First-principles data

* TiNb3C4 (Pm-3m), on the lattice of Nb3CrC4: r²SCAN near-Fermi-level density of states (DOS, window half-width ≈ 0.2 eV) 0.315 states/eV per atom
* Co₂ZrAs₂ (No. 139): BLYP near-Fermi-level density of states (DOS, window half-width ≈ 0.2 eV) 0.643 states/eV per atom, spin polarisation in the vicinity of the Fermi level -6.65 %, max. atomic spin moment ms 0.624 μB
* Al5Si (Cmmm): r²SCAN near-Fermi-level density of states (DOS, window half-width ≈ 0.2 eV) 0.365 states/eV per atom
* Al₂PtIr (No. 123): LAK near-Fermi-level density of states (DOS, window half-width ≈ 0.2 eV) 0.186 states/eV per atom, Fermi velocity averaged over the Fermi surface 11.28 10⁵ m/s
* Mo₂NbSi₆ (No. 21), (001) biaxial strain, ε = +1%: rMS-RPBEl near-Fermi-level density of states (DOS, window half-width ≈ 0.2 eV) 0.271 states/eV per atom
* V₂HfSiC₄ (No. 156): r2SCAN+rVV10 near-Fermi-level density of states (DOS, window half-width ≈ 0.2 eV) 0.381 states/eV per atom
* Cu₂Ni (No. 12), using the PtCu₂ cell parameters: optB88-vdW (remark: doubtful: the average over energy may be far from the value at the Fermi level itself, and can even change the other way) near-Fermi-level density of states (DOS, window half-width ≈ 0.2 eV) 0.916 states/eV per atom
* Zn₂AgCu (No. 225), using the PdAgZn₂ cell parameters: WC near-Fermi-level density of states (DOS, window half-width ≈ 0.2 eV) 0.249 states/eV per atom, Fermi velocity averaged over the Fermi surface 13.83 10⁵ m/s
* MoN (No. 194), (112̄0) biaxial strain, ε = +2.4%: r²SCAN near-Fermi-level density of states (DOS, window half-width ≈ 0.2 eV) 0.375 states/eV per atom, strain energy 27.14 meV per atom, average in-plane stress (tensile positive) 17.42 GPa
* BaRh2P2 (I4/mmm): r2SCAN+D3(BJ)+SOC near-Fermi-level density of states (DOS, window half-width ≈ 0.2 eV) 0.633 states/eV per atom
* InB₄N₂As₃ (No. 160): HSE near-Fermi-level density of states (DOS, window half-width ≈ 0.2 eV) 0.091 states/eV per atom
* Nb4CuIn (I422): HSE near-Fermi-level density of states (DOS, window half-width ≈ 0.2 eV) 0.626 states/eV per atom
* AuNb₃ (No. 223), (111) biaxial strain, ε = +1.5%: LDA near-Fermi-level density of states (DOS, window half-width ≈ 0.2 eV) 1.376 states/eV per atom, strain energy 4.827 meV per atom, average in-plane stress (tensile positive) 3.117 GPa
* SrAuZn (Imma), on the lattice of SrRhZn: HSE near-Fermi-level density of states (DOS, window half-width ≈ 0.2 eV) 0.465 states/eV per atom
* L12 Al₃Ti, uniaxially strained by +1% along [110], zero transverse strain: HSE12s near-Fermi-level density of states (DOS, window half-width ≈ 0.2 eV) 0.501 states/eV per atom, Fermi velocity averaged over the Fermi surface 5.806 10⁵ m/s, strain energy 0.986 meV per atom, uniaxial stress σ (positive in tension) 2.082 GPa
* Hf₂Ge (No. 140), (001) biaxial strain, ε = -2%: HSE near-Fermi-level density of states (DOS, window half-width ≈ 0.2 eV) 0.337 states/eV per atom, average in-plane stress (tensile positive) -5.505 GPa
* Cr₂FeS₄ (No. 12), (001) biaxial strain, ε = -2.4%: GGA-PBEsol near-Fermi-level density of states (DOS, window half-width ≈ 0.2 eV) 0.625 states/eV per atom, strain energy 15.26 meV per atom, average in-plane stress (tensile positive) -8.270 GPa
* Pb₃SiGe₄ (No. 160), using the Sn₃SiGe₄ cell parameters: r2SCAN+SOC near-Fermi-level density of states (DOS, window half-width ≈ 0.2 eV) 0.221 states/eV per atom
* PtLi₅ (No. 123): GGA-PBEsol near-Fermi-level density of states (DOS, window half-width ≈ 0.2 eV) 0.355 states/eV per atom
* Hf3Si (I4/mmm): N12 near-Fermi-level density of states (DOS, window half-width ≈ 0.2 eV) 0.728 states/eV per atom, Fermi velocity averaged over the Fermi surface 3.590 10⁵ m/s
* CsCl-type GaRh: r2SCAN+SOC near-Fermi-level density of states (DOS, window half-width ≈ 0.2 eV) 0.381 states/eV per atom
* ordered Hf₀.₅Zr₀.₅Mo₂ (No. 216): AM05 near-Fermi-level density of states (DOS, window half-width ≈ 0.2 eV) 0.536 states/eV per atom
* IrPt3 (Cmmm): r2SCAN+SOC near-Fermi-level density of states (DOS, window half-width ≈ 0.2 eV) 1.430 states/eV per atom, Fermi velocity averaged over the Fermi surface 3.289 10⁵ m/s
* Ti₂SrN₃ (No. 71): GGA-PBEsol near-Fermi-level density of states (DOS, window half-width ≈ 0.2 eV) 0.339 states/eV per atom, Voigt–Reuss–Hill shear modulus 106.6 GPa, VRH Young's modulus 266.9 GPa, Drude ħω_p (rms average over x, y and z) 2.955 eV, directionally averaged resistivity–mean free path product 21.19 10⁻¹⁶ Ω m², Poisson's ratio (Voigt–Reuss–Hill average) 0.252